At the PBE+D3(BJ) level, InCuI<sub>4</sub> [#166] ((0001)-plane biaxial strain: -3%) shows a strain along the (0001) plane normal of 2.563 %.
According to GGA-PBEsol, ScInRb<sub>2</sub>F<sub>6</sub> [#225] has a volume per atom of 19.1 Å³/atom.
According to HSE06@PBE, PbCdSSe [P3m1] (-0.5% uniaxial strain along [11-20]) has a computed energy gap of 1.01 eV.
According to GGA-PBE, WMoSe2Te2 [P-6m2] (remark: doubtful: it includes the strain energy of another functional's geometry) has a formation energy per atom of -0.28 eV/atom.
According to GGA-PBE, BaSrHf2O6 [P4/mmm] (remark: doubtful) has a hole eff. mass (directional harmonic avg.) of 1.297 m₀.
According to GGA-PBEsol, Cs3ZnCl5 [I4/mcm, tetragonal] (+3% [110] uniaxial strain, lateral dimensions fixed) has an avg. NN distance r<sub>NN</sub> of 2.787 Å, a shortest bond length from Zn to its first coordination sphere of 2.256 Å and a d<sub>max</sub> from Zn to its first coordination shell of 2.260 Å.
At the r²SCAN level, cadmium silicon diarsenide (CdSiAs<sub>2</sub>) [#156] (external pressure of 2 GPa) shows a density of electronic states g(E) within roughly 0.2 eV on either side of the Fermi level of 0.316 states/eV per atom and an avg. Fermi velocity v<sub>F</sub> of 4.099 10⁵ m/s.
According to DFT-LDA, WTi3O8 [C2/m] (-1% biaxial strain in the (001) plane) has a magnetic moment per atom of 0.00 Bohr magnetons per atom.
According to GGA-PBEsol, ZnCdS<sub>2</sub> [#115] (keeping the CdZnSe<sub>2</sub> lattice) (remark: without LO-TO splitting) has a highest phonon wavenumber at q = 0 (without LO–TO splitting) of 252 cm^-1.
According to HSE, a two-dimensional structure of ScSbSeTe<sub>2</sub> has a computed E<sub>g</sub> (direct) of 1.373 eV.
At the GGA-PBE level, Al<sub>2</sub>WTi [#123] (remark: without LO-TO splitting) shows a highest phonon wavenumber at q = 0 (without LO–TO splitting) of 306 cm^-1.
At the GGA-PBEsol level, Li<sub>2</sub>Si [#166] ([0001] axis strained uniaxially by -2%) shows an avg. transverse strain ε<sub>T</sub> of 0.188 %.